W(110) (clean surface), reaction MoO2Cl2 → MoOCl2* + O* at a full inhibitor layer of butylphosphonic acid (bound by BuPO3H2 → PC4H10O3* + ½ H2; 5.4 per nm²), A = 1.48 nm² per cell
functional: r2SCAN+rVV10
remark: other bonds change too; the inhibitors move aside, over an unknown barrier
length of the reacting Mo–O bond in the transition-state structure: 2.34 Å
length of the reacting Mo–W bond in the transition-state structure: 2.92 Å
length of the reacting O–W bond in the transition-state structure: 1.98 Å

diamond-cubic germanium (Fd-3m), Pt_Ge, M_tot = 1 μ_B at q = +1, M_tot = 0 μ_B at q = 0
functional: HISS
remark: the spin is unsure; such barriers missed their lab check, and real ones can be far lower
activation barrier for capture of an electron at charge +1, Marcus model: 1.43 eV
activation barrier for capture of a hole at charge 0, Marcus model: 0.00 eV

the reaction IrCp(CO)2* + H* → Ir(CO)2* + CpH* on Ir(111)
functional: optB88-vdW//rev-vdW-DF2
remark: this method puts whole depositions too far uphill
ΔE_r (each adsorbed species calculated separately): 0.06 eV

free pair of neutral rhodium and indium atoms, for the lowest-energy unrestricted determinant found
functional: scalar-relativistic r2SCAN
⟨S²⟩ at 0.35 Å: 2.49
⟨S²⟩ at 0.4 Å: 6.11
⟨S²⟩ at 0.45 Å: 6.03
⟨S²⟩ at 0.5 Å: 12.02
⟨S²⟩ at 0.6 Å: 0.00
⟨S²⟩ at 0.7 Å: 0.00

transition state of the gas-phase reaction RuCp2 + SiH(OSiH3)3 → RuHCp + Si(OSiH3)3(cyclo[CHCHCHCHCH]), singlet path, step 2 of 2; second reactant: a molecular model of a hydride; surface modeled: silica
functional: ωB97X-D3(BJ)
imaginary-mode wavenumber (magnitude): 196 cm⁻¹
r(Ru–Si) for the extra bond linking the two reactants: 2.68 Å
Mayer bond index of the additional Ru–Si bond joining the two reactants: 0.35
Hirshfeld charge of the first reactant fragment: 0.38 e

gaseous CCl
functional: ωB97M-V//PBE0-D3(BJ)
ground-state spin multiplicity, M = 2S + 1: 2

gaseous BMe(AsH3), name: (arsine)(methyl)boron
functional: ωB97X-D3(BJ)
remark: a ground state's spin is unsure
B-C internuclear distance: 1.548 Å
B-As internuclear distance: 2.710 Å
bond angle ∠(As–B–C): 109 °

transition state 2 of the aqueous-phase GeH(SiH3)(OH)-SiH3 + HF reaction (Ge–Si scission, cluster model of SiGe), 3 further explicit waters, etchant at 1 mol/L, associative path; at this point: Ge-Si breaks and 2 H transfers
functional: ωB97M-V/SMD//B3LYP-D4
Ge-Si Wiberg bond order (bond to the leaving group): 0.04
q_IAO(central Ge): 1.06 e
charge of the departing Si atom in the intrinsic atomic orbital basis: -0.18 e

rock-salt MgO with 4 Sr for Mg in 16 formula units, one quasi-random cell, stress-free, space group Cm, pseudocubic axes a ≤ b ≤ c
functional: DFT (LDA)
remark: not checked against measurements
a: 4.419 Å
b-axis length: 4.419 Å
c lattice parameter: 4.503 Å
volume per f.u.: 21.98 Å³
maximum deviation from 90° of the angles between lattice vectors: 0.6 °

gas-phase dissociation TiEtCl⁺ → TiEt⁺ (rearranged) + Cl
functional: ωB97M-V//ωB97X-D3(BJ)
remark: not checked against measurements
reaction energy for dissociation at 0 K: 4.12 eV

scandium and niobium co-doped tetragonal-phase HfO2 (P42/nmc), at 12.5% and 12.5% of cation sites, respectively, relaxed lattice parameters and positions (zero stress), one Hf24Sc4Nb4O64 SQS, no configurational averaging
functional: DFT (LDA)
remark: the same calculation in r2SCAN+rVV10 missed its lab check; the tetragonal cell is distorted, and is tetragonal only on average
tr(ε^S)/3 (static, relative): 45.9
smallest eigenvalue of the static ε_r tensor at zero strain change: 20.2
intermediate principal clamped static permittivity ε^S: 48.5
maximum principal value of the clamped static dielectric tensor (constant strain): 69.0

CH4/C54-TiSi2(111) (Si-terminated)
functional: rev-vdW-DF2
remark: this method missed its lab check on binding energies
harmonic-oscillator adsorption free energy at 10 Pa, 200 °C: 0.66 eV
harmonic-oscillator adsorption free energy at 10 Pa, 300 °C: 0.81 eV
harmonic-oscillator adsorption free energy at 10 Pa, 400 °C: 0.96 eV